r²SCAN run on trigonal lithium hexafluorosilicate (space group No. 150) finished: electronic permittivity = 1.93, ionic permittivity = 4.12, refractive index = 1.39, birefringence = 0.007, reflectance below the gap = 0.027, electronic polarisability = 4.90 Å³ per formula unit
r²SCAN and HSE06 run on cubic Cu3B7O13Br (space group No. 219) finished: electronic permittivity = 3.43, refractive index = 1.85, birefringence = 0.000, reflectance below the gap = 0.089, electronic polarisability = 22.8 Å³ per formula unit, highest polar longitudinal frequency = 1275 cm-1
HSE run on triclinic C4H9NaO7 (space group No. 2) finished: electronic permittivity = 2.27, refractive index = 1.51, birefringence = 0.222, reflectance below the gap = 0.041, electronic polarisability = 13.5 Å³ per formula unit
HSE run on monoclinic hydrogen hexatitanate (space group No. 12) finished: electronic permittivity = 4.22, refractive index = 2.05, birefringence = 0.137, reflectance below the gap = 0.119, electronic polarisability = 31.4 Å³ per formula unit